DFT results

ordered PtGe$_{0.5}$Si$_{0.5}$ (space group Fm$\bar{3}$m, no. 225) | MACE-MPA-0 (machine-learned potential) (remark: without LO-TO splitting) | top zone-centre optical mode: 160 cm-1
AuZnSr$_4$ (space group P4/mmm, no. 123) | DFT (r2SCAN) | frequency of the lowest Γ-point optical mode (negative values denote imaginary frequencies): 19.10 cm-1
Pb5SeTe4 (space group R-3m) | r2SCAN+SOC (remark: doubtful: the gap is so narrow that the bands may be crossed or inverted) | calculated E$_g$^dir: 0.125 eV
Ag$_3$Ni$_2$La (space group P6/mmm, no. 191) | hybrid DFT (HSE06) | DOS near E$_F$ (about ±0.2 eV): 0.299 states/eV per atom
TiCa$_4$N$_4$ (space group P$\bar{1}$, no. 2) | TASK | calculated E$_g$^dir: 3.098 eV
Ti2PtSSe5 (space group P3m1), at 4 GPa | r2SCAN+rVV10 | cell length a: 3.534 Å | lattice constant c: 16.42 Å | D$_{calc}$: 6.711 g/cm3 | average nearest-neighbour interatomic distance: 2.494 Å | mean bond length between the Ti site and its 6 nearest neighbours: 2.536 Å
In$_2$Al$_3$NAs$_4$ (space group Imm2, no. 44) | hybrid DFT (HSE06) | calculated band-gap energy: 0.32 eV
Al$_2$InNP$_2$ (space group Imm2, no. 44) | DFT (r2SCAN) | cell length a: 3.769 Å | b lattice parameter: 11.06 Å | lattice constant c: 5.256 Å | D$_{calc}$: 3.710 g/cm3 | average nearest-neighbour interatomic distance: 2.098 Å | shortest bond length from P to its first coordination sphere: 2.352 Å
ordered NiIn$_{0.25}$Al$_{0.75}$ (space group P4/mmm, no. 123) | PET-OMat-S (machine-learned potential) | frequency of the lowest Γ-point optical mode (negative values denote imaginary frequencies): 86.75 cm-1
RuLaCa$_2$O$_6$ (space group P$\bar{1}$, no. 2) | SevenNet-l3i5+D3(BJ) (machine-learned potential) (remark: not the ground state; doubtful) | B$_0$: 132 GPa
MgBe3O4 (space group P63mc) | DFT (r2SCAN) | cell volume per atom: 8.0 Å3/atom
CaS3 (space group P-421m) | DFT-LDA | formation energy: -1.16 eV per atom